DFT results

KScTi2O6 (Amm2), at 10 GPa
functional: r2SCAN
a-axis lattice constant: 7.566 Å
lattice parameter b: 5.337 Å
c-axis length: 5.496 Å
calculated density: 4.127 g/cm3
average nearest-neighbor distance ⟨d_NN⟩: 1.958 Å
average nearest-neighbor distance at the 6-coordinate Ti site: 1.926 Å

BaNa₂S₂ (P3̄m1)
functional: MACE-MPA-0 (machine-learned potential)
formation energy per atom: -1.48 eV per atom

RbKSb2O6 (P4/mmm)
functional: PBE
remark: doubtful
density of states within about 0.2 eV of the Fermi energy: 0.243 states/eV per atom

NbCu (R3̄m), on the lattice of MoCu
functional: PBE+SOC
calculated energy gap: 0.00 eV